Relaxed structures from a DFT study of Zr(CH3) adsorbed on Al-terminated D023-ZrAl3(110)

They can include metastable forms and reference structures, such as a clean host or a free molecule. Learned potentials proposed many of the starting structures, and made any amorphous part.

A slab (Al66CH3Zr19), relaxed in rev-vdW-DF2 with the first 48 atoms held:
89
Lattice="12.1265 0 0 -0.2084 12.1247 0 0 0 25" pbc="T T F"
Al 6.063 0 6
Al 0.993 1.01 6
Al 8.05 2.021 6
Al 2.979 3.031 6
Al 10.036 4.042 6
Al 4.966 5.052 6
Al -0.104 6.062 6
Al 6.952 7.073 6
Al 1.882 8.083 6
Al 8.938 9.094 6
Al 3.869 10.104 6
Al 10.925 11.114 6
Al 3.529 0.505 7.417
Zr 10.662 1.439 7.417
Zr 5.437 2.602 7.417
Al 0.444 3.537 7.417
Al 7.502 4.546 7.417
Zr 2.508 5.481 7.417
Zr 9.41 6.644 7.417
Al 4.416 7.579 7.417
Al 11.474 8.588 7.417
Zr 6.481 9.523 7.417
Zr 1.256 10.685 7.417
Al 8.389 11.62 7.417
Al 6.063 0 8.834
Al 0.993 1.01 8.834
Al 8.05 2.021 8.834
Al 2.979 3.031 8.834
Al 10.036 4.042 8.834
Al 4.966 5.052 8.834
Al -0.104 6.062 8.834
Al 6.952 7.073 8.834
Al 1.882 8.083 8.834
Al 8.938 9.094 8.834
Al 3.869 10.104 8.834
Al 10.925 11.114 8.834
Zr 3.451 0.581 10.25
Al 10.584 1.516 10.25
Al 5.515 2.525 10.25
Zr 0.522 3.46 10.25
Zr 7.423 4.623 10.25
Al 2.43 5.558 10.25
Al 9.488 6.567 10.25
Zr 4.495 7.502 10.25
Zr 11.396 8.665 10.25
Al 6.403 9.599 10.25
Al 1.334 10.608 10.25
Zr 8.467 11.543 10.25
Al 6.069 0.004 11.579
Al 8.051 2.008 11.637
Al 10.048 4.04 11.637
Al 12.019 6.057 11.579
Al 1.885 8.08 11.587
Al 3.872 10.101 11.587
Al 1.007 1.027 11.723
Al 2.975 3.02 11.718
Al 4.973 5.061 11.724
Al 6.943 7.066 11.724
Al 8.95 9.098 11.718
Al 10.909 11.1 11.723
Zr 10.659 1.443 13.046
Al 7.497 4.55 13.038
Zr 5.455 2.603 13.084
Zr 2.515 5.482 13.06
Zr 9.409 6.626 13.084
Zr 6.481 9.516 13.06
Zr 1.266 10.675 13.051
Al 3.461 0.576 13.43
Al 0.476 3.496 13.398
Al 4.498 7.499 13.408
Al 11.401 8.655 13.43
Al 8.431 11.589 13.398
Al -0.087 6.075 14.225
Al 1.889 8.086 14.238
Al 3.866 10.097 14.238
Al 5.842 12.107 14.225
Al 8.042 2.032 14.351
Al 10.025 4.049 14.351
Al 0.995 1.03 14.534
Al 2.933 3.042 14.546
Al 8.927 9.14 14.546
Al 10.905 11.112 14.534
Al 4.971 5.037 14.656
Al 6.967 7.068 14.657
Zr 7.543 4.505 15.817
C 7.779 4.274 18.022
H 8.52 3.508 18.307
H 6.807 3.998 18.472
H 8.093 5.238 18.466

A slab (Al66CH3Zr19), relaxed in rev-vdW-DF2 with the first 48 atoms held:
89
Lattice="12.1265 0 0 -0.2084 12.1247 0 0 0 25" pbc="T T F"
Al 6.063 0 6
Al 0.993 1.01 6
Al 8.05 2.021 6
Al 2.979 3.031 6
Al 10.036 4.042 6
Al 4.966 5.052 6
Al -0.104 6.062 6
Al 6.952 7.073 6
Al 1.882 8.083 6
Al 8.938 9.094 6
Al 3.869 10.104 6
Al 10.925 11.114 6
Al 3.529 0.505 7.417
Zr 10.662 1.439 7.417
Zr 5.437 2.602 7.417
Al 0.444 3.537 7.417
Al 7.502 4.546 7.417
Zr 2.508 5.481 7.417
Zr 9.41 6.644 7.417
Al 4.416 7.579 7.417
Al 11.474 8.588 7.417
Zr 6.481 9.523 7.417
Zr 1.256 10.685 7.417
Al 8.389 11.62 7.417
Al 6.063 0 8.834
Al 0.993 1.01 8.834
Al 8.05 2.021 8.834
Al 2.979 3.031 8.834
Al 10.036 4.042 8.834
Al 4.966 5.052 8.834
Al -0.104 6.062 8.834
Al 6.952 7.073 8.834
Al 1.882 8.083 8.834
Al 8.938 9.094 8.834
Al 3.869 10.104 8.834
Al 10.925 11.114 8.834
Zr 3.451 0.581 10.25
Al 10.584 1.516 10.25
Al 5.515 2.525 10.25
Zr 0.522 3.46 10.25
Zr 7.423 4.623 10.25
Al 2.43 5.558 10.25
Al 9.488 6.567 10.25
Zr 4.495 7.502 10.25
Zr 11.396 8.665 10.25
Al 6.403 9.599 10.25
Al 1.334 10.608 10.25
Zr 8.467 11.543 10.25
Al 6.071 0 11.586
Al 8.056 2.018 11.589
Al 10.033 4.04 11.578
Al 12.017 6.034 11.622
Al 1.901 8.078 11.62
Al 3.865 10.109 11.573
Al 1.007 1.014 11.721
Al 2.966 3.02 11.721
Al 4.979 5.07 11.727
Al 6.954 7.057 11.724
Al 8.942 9.103 11.719
Al 10.916 11.106 11.713
Zr 2.499 5.488 13.045
Al 11.491 8.573 13.007
Zr 10.663 1.421 13.064
Zr 5.448 2.593 13.055
Zr 9.433 6.644 13.093
Zr 6.485 9.524 13.054
Zr 1.252 10.667 13.096
Al 3.451 0.577 13.426
Al 0.491 3.489 13.384
Al 7.435 4.618 13.431
Al 4.455 7.535 13.405
Al 8.452 11.547 13.372
Al 6.064 -0.001 14.239
Al 8.049 2.009 14.244
Al 10.019 4.01 14.222
Al 3.885 10.129 14.205
Al 12.01 6.04 14.318
Al 1.919 8.078 14.412
Al 2.96 3.036 14.536
Al 4.965 5.067 14.544
Al 0.985 1.051 14.553
Al 6.905 7.088 14.559
Al 8.926 9.1 14.64
Al 10.916 11.076 14.651
Zr 11.574 8.51 15.676
C 1.54 8.369 16.597
H 2.601 8.212 16.844
H 1.287 9.386 16.988
H 0.991 7.579 17.179

A slab (Al66CH3Zr19), relaxed in rev-vdW-DF2 with the first 48 atoms held:
89
Lattice="12.1265 0 0 -0.2084 12.1247 0 0 0 25" pbc="T T F"
Al 6.063 0 6
Al 0.993 1.01 6
Al 8.05 2.021 6
Al 2.979 3.031 6
Al 10.036 4.042 6
Al 4.966 5.052 6
Al -0.104 6.062 6
Al 6.952 7.073 6
Al 1.882 8.083 6
Al 8.938 9.094 6
Al 3.869 10.104 6
Al 10.925 11.114 6
Al 3.529 0.505 7.417
Zr 10.662 1.439 7.417
Zr 5.437 2.602 7.417
Al 0.444 3.537 7.417
Al 7.502 4.546 7.417
Zr 2.508 5.481 7.417
Zr 9.41 6.644 7.417
Al 4.416 7.579 7.417
Al 11.474 8.588 7.417
Zr 6.481 9.523 7.417
Zr 1.256 10.685 7.417
Al 8.389 11.62 7.417
Al 6.063 0 8.834
Al 0.993 1.01 8.834
Al 8.05 2.021 8.834
Al 2.979 3.031 8.834
Al 10.036 4.042 8.834
Al 4.966 5.052 8.834
Al -0.104 6.062 8.834
Al 6.952 7.073 8.834
Al 1.882 8.083 8.834
Al 8.938 9.094 8.834
Al 3.869 10.104 8.834
Al 10.925 11.114 8.834
Zr 3.451 0.581 10.25
Al 10.584 1.516 10.25
Al 5.515 2.525 10.25
Zr 0.522 3.46 10.25
Zr 7.423 4.623 10.25
Al 2.43 5.558 10.25
Al 9.488 6.567 10.25
Zr 4.495 7.502 10.25
Zr 11.396 8.665 10.25
Al 6.403 9.599 10.25
Al 1.334 10.608 10.25
Zr 8.467 11.543 10.25
Al 8.051 2.015 11.588
Al 10.035 4.042 11.582
Al -0.101 6.043 11.636
Al 1.897 8.08 11.628
Al 3.861 10.098 11.581
Al 5.852 12.119 11.592
Al 1.013 1.018 11.72
Al 2.966 3.018 11.725
Al 4.983 5.066 11.724
Al 6.947 7.059 11.716
Al 8.938 9.101 11.691
Al 10.922 11.117 11.71
Zr 2.509 5.486 13.045
Al 11.482 8.592 13.009
Zr 10.666 1.437 13.058
Zr 5.452 2.59 13.051
Zr 9.431 6.654 13.09
Zr 6.501 9.519 13.073
Zr 1.264 10.662 13.085
Al 3.463 0.57 13.431
Al 0.487 3.511 13.397
Al 7.449 4.606 13.412
Al 4.468 7.522 13.393
Al 8.476 11.544 13.423
Al 6.076 0.003 14.245
Al 8.053 2.017 14.241
Al 10.034 4.028 14.231
Al 3.904 10.114 14.227
Al 1.898 8.076 14.325
Al -0.104 6.104 14.358
Al 0.996 1.065 14.547
Al 2.966 3.031 14.538
Al 4.977 5.059 14.533
Al 6.915 7.048 14.527
Al 10.965 11.141 14.602
Al 8.892 9.075 14.693
Zr 11.401 8.613 15.698
C 9.437 8.696 16.855
H 8.384 8.833 17.14
H 9.698 7.652 17.162
H 10.008 9.435 17.476
